Ba₃In₂O₆ in I4/mmm, uniaxial [110] strain of +2%, laterally clamped | GGA-PBEsol | wavenumber of the lowest-lying optical phonon at the Brillouin zone centre (negative if imaginary) 45.78 cm⁻¹ | mean high-frequency relative permittivity 4.860 | n_∞ (orientational average) 2.204
ScRhNi₂ in P4/mmm | SevenNet-0 (machine-learned potential) | wavenumber of the lowest-lying optical phonon at the Brillouin zone centre (negative if imaginary) 119.9 cm⁻¹
CdZn₄S₃Te₂ in R3m, (11-20) in-plane biaxial strain of +1.5%, no out-of-plane cell relaxation | PET-OMAD-S (machine-learned potential) | wavenumber of the lowest-lying optical phonon at the Brillouin zone centre (negative if imaginary) 27.13 cm⁻¹
AsOF in P-1, under an applied pressure of 8 GPa | rVV10 | wavenumber of the lowest-lying optical phonon at the Brillouin zone centre (negative if imaginary) -235.8 cm⁻¹
Cu₂ZnPbS₄ in I-4 | r2SCAN meta-GGA (remark: metallic, and in good metals electrons carry most of the heat; the lattice part leaves out scattering by electrons, so may be too high) | wavenumber of the lowest-lying optical phonon at the Brillouin zone centre (negative if imaginary) 72.75 cm⁻¹ | direction-averaged lattice contribution to the thermal conductivity at 300 K 6.263 W/m·K | κ_lat ⊥ c at 300 K 6.521 W/m·K | lattice thermal conductivity in the c direction at 300 K 5.745 W/m·K | mean phonon thermal conductivity κ_ph at 300 K, excluding phonon-isotope scattering 6.307 W/m·K
Ca₂PtAu in Amm2 | r2SCAN meta-GGA | wavenumber of the lowest-lying optical phonon at the Brillouin zone centre (negative if imaginary) 66.04 cm⁻¹
Rb2AuH5 in I4mm | PBEsol+D3 | wavenumber of the lowest-lying optical phonon at the Brillouin zone centre (negative if imaginary) 68.39 cm⁻¹
Sc₃In₃HfSe₈ in R-3m | PET-OMAD-S+D3(BJ) (machine-learned potential) | wavenumber of the lowest-lying optical phonon at the Brillouin zone centre (negative if imaginary) 44.21 cm⁻¹
Ca₃SbIBr₂ in P4/mmm | SevenNet-0 (machine-learned potential) | wavenumber of the lowest-lying optical phonon at the Brillouin zone centre (negative if imaginary) 14.06 cm⁻¹
AlVO₄ (aluminium vanadate) in F-43m, biaxial ε_∥ = -2%, (001) plane | BLYP+U | wavenumber of the lowest-lying optical phonon at the Brillouin zone centre (negative if imaginary) -57.41 cm⁻¹
scheelite-type lutetium orthovanadate, under an applied pressure of 10 GPa | r2SCAN meta-GGA | wavenumber of the lowest-lying optical phonon at the Brillouin zone centre (negative if imaginary) 122.9 cm⁻¹
ZnCd2C3N6 in C2/m, at 16 GPa | HSE06 hybrid DFT | wavenumber of the lowest-lying optical phonon at the Brillouin zone centre (negative if imaginary) 78.32 cm⁻¹
Hg2Zn2Se3Te in Cm, -2.4% biaxial strain in the (001) plane | PET-MAD-S 1.6 (machine-learned potential) | wavenumber of the lowest-lying optical phonon at the Brillouin zone centre (negative if imaginary) 18.40 cm⁻¹
delafossite LaCuO₂, biaxial ε_∥ = +1.2%, (0001) plane | GGA-PBEsol | wavenumber of the lowest-lying optical phonon at the Brillouin zone centre (negative if imaginary) 112.7 cm⁻¹
MgPb2SnSe4 in C2/m | PET-OMat-S (machine-learned potential) | wavenumber of the lowest-lying optical phonon at the Brillouin zone centre (negative if imaginary) 44.34 cm⁻¹
HfZrS3Te in Cm, -0.75% biaxial strain in the (100) plane | rVV10 | wavenumber of the lowest-lying optical phonon at the Brillouin zone centre (negative if imaginary) 60.83 cm⁻¹